monolayer MoS₂ with an adsorbed Bi_6 cluster, lowest-lying isomer found, unreacted with the support by HSE06+D3(BJ)//r2SCAN+rVV10 (remark: the same calculation in r2SCAN+rVV10 missed its lab check) -> binding energy per atom against isolated adatoms (positive if bound) 1.82 eV, binding energy per atom against free atoms (positive if bound) 2.37 eV, energy to split into adsorbed clusters of 4 and 2 atoms 1.46 eV
zinc-blende GeSi (F-43m), Bi on Si's site by r2SCAN with HSE06 band edges (remark: this method missed its lab check) -> highest stable charge 1 e, lowest stable charge 0.00 e
substitutional I at the Ti site 5.1 Å below the Si/Ti-terminated Ti₅Si₃(0001) surface, off-site relaxation of I by rev-vdW-DF2 (remark: a whole plane shifted sideways, so it may depend on the slab's size) -> height of I above the clean surface's top atoms -4.10 Å, displacement of I from the lattice site 1.47 Å, distance from I to the nearest Ti 2.63 Å, distance from I to the nearest Si 2.91 Å, Bader charge of I -0.75 e, largest displacement of a host atom 0.55 Å
an O vacancy with added F near the interface of amorphous SiO2 on amorphous InGaZnO4, 0.7 Å into the amorphous InGaZnO4 from interface 2 by HSE06 (remark: one site in one model; shallow levels aren't counted) -> stable charge across the gap of amorphous InGaZnO4 1 e
substitutional N at the O site in amorphous InGaZnO₄ quenched at 270 K/ps, fourfold O site in the pristine host, with Ga at 1.89 Å and Zn at 2.04, 2.04 and 2.10 Å by HISS (remark: a learned potential made the glass; not checked against measurements, and a related check on crystals missed; a single hole may be bound too weakly; one site in one model; may include the glass's own relaxation) -> effective correlation energy U -0.25 eV
reaction Al(EtCp)(CH3)2* → Al(EtCp)(CH3)* + CH3* on Al/Ni-terminated NiAl(110) by harmonic transition-state theory on optB88-vdW//rev-vdW-DF2 (remark: the same calculation in rev-vdW-DF2 missed its lab check on barriers) -> log10 of the forward rate constant in s⁻¹ (200 °C) 13.0, log10 of the forward rate constant in s⁻¹ (300 °C) 13.1, log10 of the forward rate constant in s⁻¹ (400 °C) 13.1, log10 of the backward rate constant in s⁻¹ (300 °C, per site at unit coverages) 11.4, log10 of the reaction probability per collision from the gas (300 °C) 0.0
β-Si3N4(0001) with 6.0 Si-H and 6.0 NH per nm², recoil ejection of H from the surface, outermost H atom with 1 H-Si bond to the surface, recoil along the outward surface normal, 1.50 nm² cell, 0 K by RPBE on r2SCAN geometries (remark: not checked against measurements) -> frozen-atom removal energy (to take neutral H far away with every atom frozen) 3.89 eV
gaseous titanium tetraiodide (TiI4), I atom (bonded to Ti; one of 4 alike), isolated-molecule calculation by r2SCAN on r2SCAN+rVV10 geometries -> Bader charge of I (ground state) -0.41 e, Bader charge of I (with the core hole, counting its charge) 0.16 e
Si-N bond-breaking reaction of the SiON model cluster Si(OSiH₃)(NH₂)₂-NHSiH₃ by acid hydrolysis with H₃O⁺ as the aqueous etchant, 3 added explicit waters, c(etchant) = 1 mol/L, along the associative path by LC-ωPBE-D3(BJ)/SMD//B3LYP-D4 (remark: this method missed its lab check; the change with temperature is unreliable; probably overstates the barrier, as another protonated group would leave first; ωB97M-V's Si-N barriers are far below those from measured etch rates) -> log10 of the Eyring rate per bond in s⁻¹ (80 °C, 1 mol/L of etchant) 6.2, log10 of the Eyring rate per bond in s⁻¹ (160 °C, 1 mol/L of etchant) 7.0
lone palladium adatom on suspended monolayer 1H-MoS₂ with one oxygen dopant replacing an S atom of the upper face by RPBE on r2SCAN+rVV10 geometries (remark: the same calculation in r2SCAN+rVV10 missed its lab check; the top is a crossing of two electronic states) -> energy relative to the free atom (at the transition state for passing through) 4.25 eV, energy relative to an adatom on the pristine sheet (at the transition state for passing through) 5.78 eV
dissociative electron attachment to gas-phase InF₂Cl yielding F⁻ and InFCl by PBE0-D3(BJ)//ωB97X-D3(BJ) (remark: not checked against measurements) -> thermochemical threshold energy at 0 K 1.03 eV
one added water molecule (whole or as two hydroxyls) in amorphous In-Zn oxide (In:Zn = 1:3), at a site beside a void where it rests at charge 0 as two hydroxyls, with O bonded to Zn at 2.00 Å, Zn at 2.02 Å, Zn at 2.04 Å, and O bonded to In at 2.16 Å, Zn at 2.21 Å, Zn at 2.26 Å, Fermi level at the conduction band minimum, against water vapour by HSE06 (relaxed in HSE06) (remark: a learned potential made the glass; not checked against measurements, and a related check on crystals missed; without dispersion; one site in one model) -> formation energy (charge 0) -0.78 eV
Cu (No. 225), interstitial O paired with Rh substituting for Cu, 3.06 Å pair in a 108-site cell, 3 host atoms common to both first shells, O–Cu coordination number 6 by PBEsol on rescaled r2SCAN geometries (remark: not checked against measurements) -> binding energy (positive if they attract) -0.057 eV
bare W(110) slab, trichloro(cyclopentadienyl)hafnium adsorbed on a full inhibitor layer of acetic acid (bound by AcOH → C2H3O2* + ½ H2; 7.4 per nm²), A = 1.48 nm² per cell by transition-state theory on r2SCAN+rVV10 (remark: not checked against measurements; with estimated vibrations) -> log10 of the rate constant of molecular desorption in s⁻¹ (150 °C) 12.1
hydrogenated a-Si containing 10 atomic percent hydrogen (represented by H₁₂Si₁₀₈), reaction Si-H + H2 → Si-H + H2 of one molecule with one Si-H bond, at one 1.49 Å bond picked for a low transition state, with the attacked Si bonded to 2 H and 2 Si, and the leaving H to 1 Si, in the product by r2SCAN+rVV10 (remark: a learned potential made the glass) -> Bader charge of the attacked Si 1.45 e, Bader charge of the molecule's attacking H -0.65 e
near-interface V_As at the cation-terminated In₀.₅Ga₀.₅As(001)/Al₂O₃ interface, within the In₀.₅Ga₀.₅As layer, 4.8 Å from its lower (001) face (cation-terminated) adjoining Al₂O₃ at interface 2, first shell 2 Ga + 2 In by HSE06 (remark: one site in one model; one charge is only metastable; includes a wider rearrangement of the stack; this method missed its lab check) -> transition level above valence band of In0.5Ga0.5As (-1/-2) 1.20 eV, transition level below conduction band of In0.5Ga0.5As (-1/-2) -0.68 eV, transition level above valence band of amorphous Al2O3 (-1/-2) 3.11 eV, transition level below conduction band of amorphous Al2O3 (-1/-2) 2.33 eV
added Ge atom in a-Ta₂N, geometry-optimized from the largest cavities, site average by PBEsol on r2SCAN geometries (remark: not checked against measurements; a learned potential made the glass; the glass settled further at some sites) -> solution energy (against bulk Ge) -0.66 eV
gas-phase reaction TaCl4(NiPr2) → TaHCl4 + iPrN=CMe2 by transition-state theory on PBE0-D3(BJ) (remark: not checked against measurements; the saddle lies below the separated products) -> log10 of the high-pressure rate constant in s⁻¹ (200 °C) -7.8, log10 of the high-pressure rate constant in s⁻¹ (300 °C) -4.1, log10 of the high-pressure rate constant in s⁻¹ (400 °C) -1.5
InAs (No. 216), Li interstitial at a (110) APB, translated along the interface relative to the ideal geometry, total charge +1 by HSE06 on r2SCAN geometries (remark: not checked against measurements) -> segregation energy (on the lowest site in the fault, negative if bound) 0.146 eV, segregation energy (on the lowest site near the fault, negative if bound) -0.031 eV
alpha-Al₂O₃ (No. 167), vanadium substitutional on aluminum, defect conc. 1E20/cm3, q = -1, 3 unpaired e⁻, directional avg., excl. free-carrier scattering by PBEsol (partly with r2SCAN force constants) + T-matrix and Boltzmann transport (remark: the same calculation in r2SCAN missed its lab check on dopants that give free carriers; the defect's scattering is probably a little low; leaves out scattering by the defect's spin or reorientation) -> lattice thermal conductivity at 200 K 56.6 W/(m K), lattice thermal conductivity at 400 K 22.9 W/(m K), lattice thermal conductivity at 600 K 15.0 W/(m K)
neutral Li atom interacting with a neutral Hf atom in vacuum, lowest electronic state found, relative to the separated-atom limit by scalar-relativistic r2SCAN (remark: not checked against measurements; lacks spin-orbit coupling, which matters here) -> interaction energy (0.7 Å apart) 121.5 eV, interaction energy (0.8 Å apart) 76.44 eV, interaction energy (0.9 Å apart) 48.97 eV, interaction energy (1 Å apart) 31.58 eV, interaction energy (1.1 Å apart) 20.50 eV, interaction energy (1.2 Å apart) 13.47 eV
gaseous Mo(C4H6)(CO)4⁺, doublet, cation of: (butadiene)tetracarbonylmolybdenum by ωB97X-D3(BJ) -> zero-point energy 3.334 eV
aqueous cleavage of the Ti-N bond of Ti(OH)3-NHTi(OH)3 (a cluster model of the oxidised surface of a nitride of Ti) by NH2OH (by its O), microsolvated by 3 extra waters, 1 mol/L etchant, metal binds the entering ligand first by PBE0-D3(BJ)/SMD//B3LYP-D4 (remark: this method missed its lab check; rough, as its top isn't a saddle; the metal has fewer neighbors than in many solids, so may react far more easily than its film; the metal may hold too few waters; ωB97M-V's barriers on metals are below measured ones; forms with a further bridge, which can be much lower, were left out) -> Gibbs energy barrier at 25 °C (largest rise from the reactants or any minimum reached first) 35.0 kJ/mol, log10 of the Eyring rate per bond in s⁻¹ (25 °C, 1 mol/L of etchant) 6.7
interstitial Cl in amorphous In-Ga-Zn-O with an In:Ga:Zn atomic ratio of 1:3:2, at a site where it rests at charge -1 as a chloride ion, with Cl bonded to Ga at 2.42 Å, In at 2.70 Å, Zn at 2.78 Å, Fermi level at the conduction band minimum, against ½Cl2 by HSE06 (relaxed in HSE06) (remark: a learned potential made the glass; not checked against measurements; one site in one model) -> formation energy (charge -1) -1.03 eV
Hf₀.₅Zr₀.₅O₂:La (Pca2₁, 6.25% cation-site substitution, 1.56% of O sites vacant for charge balance), Hf₁₅Zr₁₅La₂O₆₃ SQS (one configuration), (001) film strained biaxially by -1%, collective polarization reversal, anions crossing the cation planes, Pbcm-mediated by LDA (remark: not checked against measurements) -> switching barrier 136.8 meV per formula unit, energy of the reversed state relative to the start, with the dopants left in place 4.0 meV per formula unit, spontaneous polarization (half the charge switched along c) 65.6 μC/cm²
ZrN (No. 225), point defect Snᵢ by r2SCAN (remark: not checked against measurements; it pushes an atom of N off its site) -> solution energy (against bulk Sn) 12.28 eV
CH substituting for Se in freestanding monolayer 2H-MoSe₂ by r2SCAN+rVV10 with spin–orbit coupling (remark: a carrier spreads over the cell; such values missed their lab check) -> transition level above valence band (0/-1) 0.37 eV, transition level below conduction band (0/-1) 1.09 eV, transition level relative to the vacuum level (0/-1) -5.11 eV
one tin atom on free-standing monolayer 1H-MoSe₂ with a vacancy of one molybdenum and three of its selenium neighbours (cut from the upper face) by r2SCAN+rVV10 (remark: this method missed its lab check; the top is a crossing of two electronic states) -> energy relative to the free atom (at the transition state for passing through) -2.85 eV, energy relative to bulk Sn (at the transition state for passing through) 0.54 eV, energy relative to an adatom on the pristine sheet (at the transition state for passing through) -1.73 eV
an O vacancy in amorphous In-Zn oxide (In:Zn = 1:5) by HSE06 (relaxed in HSE06) + transition-state theory with r2SCAN prefactors (remark: a learned potential made the glass; not checked against measurements) -> standard deviation over samples of the activation energy of the defect's diffusivity (charge +2, 100 to 400 °C) 0.26 eV
amorphous SiO2 with 4.1 OH per nm², (tert-butyl)(dimethylamino)dimethylsilane adsorbed, 1.45 nm² cell by r2SCAN+rVV10 (remark: not checked against measurements; one patch of a glass that a learned potential made; the slab has a lower form) -> molecular adsorption energy (negative if bound) -1.06 eV
wurtzite-type AlN with boron substituted on 25% of the cation sites, zero stress, single Al₃₆B₁₂N₄₈ SQS, homogeneous polarization switching via the nonpolar h-BN-like phase by LDA -> spontaneous polarization (half the charge switched along c) 146.5 μC/cm²
In-Ga-O in the amorphous phase (In:Ga at. ratio 1:2), O atom (neighbours Ga at 1.93 Å (which has 6 O), Ga at 1.97 Å (5 O), Ga at 2.20 Å (4 O), In at 2.21 Å (6 O); 3.07 Å from the defect) at an O vacancy holding one H (charge 0; as H on metal; the missing O was bonded to 2 In and 1 Ga; nearest metals In at 1.8 Å, Ga at 1.9 Å, In at 2.4 Å, Ga at 3.2 Å and Ga at 3.3 Å) by HSE06 on r2SCAN geometries (remark: a learned potential made the glass; it may ionize in a larger cell; this form is never the stable one in HSE06) -> net s spin on the atom (in its PAW sphere) 0.005 electrons, net p spin on the atom (in its PAW sphere) 0.043 electrons